Simulation summary

formula & system & method & remark & reaction energy [eV] \\
\hline
Ge dangling-bond defect (three Si nearest neighbors) near the interface of SiO$_{2}$ with (001)-oriented relaxed Si$_{0.75}$Ge$_{0.25}$ & 0.5 Å into the Si0.75Ge0.25 from interface 2, total charge 0, reaction: Ge-H → bare Ge + H in a nearby bond & RPBE & one path at one site in one model; the products have a lower arrangement; the same calculation in HSE06 missed its lab check & 1.80 \\
vacant O site near the junction of HfO$_{2}$ with the (001) surface of Si & 1.1 Å into the amorphous HfO2 from interface 1, the upper (001) face of Si against HfO2, total charge 0, reaction: the O vacancy + H2 → 2 H on its cations & r2SCAN+rVV10 & one path at one site in one model; the bonds that change differ from those named; the reactants have a lower arrangement; not checked against measurements & -0.47 \\